Simulation summary

r2SCAN run on Ni5SbSe2 in I4/mmm finished: magnetic moment = 0.00 μB per atom
r²SCAN+U run on Ti2TaO6 in C2/m finished: magnetic moment = 0.00 μB per atom
r²SCAN+rVV10 run on BiAuO(SO4) in C2/c finished: magnetic moment = 0.00 μB per atom
r²SCAN+rVV10 run on MgPdInSb3 in Imm2 finished: magnetic moment = 0.00 μB per atom
r²SCAN+U+rVV10 run on FeScSb2O6 in P2_1/c finished: magnetic moment = 0.00 μB per atom
r2SCAN run on Rb2NiSe3 in Cmcm finished: magnetic moment = 0.00 μB per atom
rev-vdW-DF2 run on Bi2PoTe2 in R-3m finished: magnetic moment = 0.00 μB per atom
r2SCAN run on Li5(O2)6 in P2/m (remark: the magnetic order is undecided) finished: magnetic moment = 0.41 μB per atom
r2SCAN run on Hf2TiN4 in I-42d finished: magnetic moment = 0.00 μB per atom
r²SCAN+rVV10 run on PtHf2S5 in C2/m finished: magnetic moment = 0.00 μB per atom
r²SCAN+U run on ramsdellite MnO2 finished: magnetic moment = 0.00 μB per atom
r²SCAN+rVV10 run on SnIrS4 in P63/mmc finished: magnetic moment = 0.00 μB per atom
r2SCAN run on TiTaN3 in Pcca finished: magnetic moment = 0.00 μB per atom
r2SCAN run on SrHf2CoP4 in Cmcm finished: magnetic moment = 0.00 μB per atom
r2SCAN run on CdGa2Te4 in P-421m finished: magnetic moment = 0.00 μB per atom
r2SCAN run on Sc2Si in Pmma (remark: the magnetic order is undecided) finished: magnetic moment = 0.04 μB per atom
r2SCAN run on diamond-cubic Ge in Fd-3m finished: magnetic moment = 0.00 μB per atom
r2SCAN run on Y3O4 in C2/m finished: magnetic moment = 0.00 μB per atom
r2SCAN run on SrMgIn2O5 in Pnma finished: magnetic moment = 0.00 μB per atom
r²SCAN+U run on NiIn2O5 in C2/c finished: magnetic moment = 0.00 μB per atom
optB86b-vdW run on Ga2GeSi2Te3 in R3m finished: magnetic moment = 0.00 μB per atom
r2SCAN run on La3Au5Si2 in P-6m2 finished: magnetic moment = 0.00 μB per atom
r2SCAN run on Al2TaO5 in R-3m (remark: the magnetic order is undecided) finished: magnetic moment = 0.04 μB per atom
r²SCAN+rVV10 run on LaSnSbO6 in P312 finished: magnetic moment = 0.00 μB per atom
r²SCAN+rVV10 run on AgGa4P3Se2 in P2 finished: magnetic moment = 0.00 μB per atom
r²SCAN+rVV10 run on RuSiO5 in P1 finished: magnetic moment = 0.02 μB per atom
r²SCAN+U run on Na2SrNi2O6 in C2/c finished: magnetic moment = 0.36 μB per atom
r2SCAN run on Y3ScSi3 in Cmcm (remark: the magnetic order is undecided) finished: magnetic moment = 0.00 μB per atom
r2SCAN run on NaCu2F6 in C2/m (remark: the magnetic order is undecided) finished: magnetic moment = 0.33 μB per atom
r²SCAN+rVV10 run on Cu2Se3 in P-1 finished: magnetic moment = 0.00 μB per atom
r²SCAN+rVV10 run on Sn2WO7 in P1 finished: magnetic moment = 0.00 μB per atom
r²SCAN+U run on LaNiInRuO6 in Pc finished: magnetic moment = 0.00 μB per atom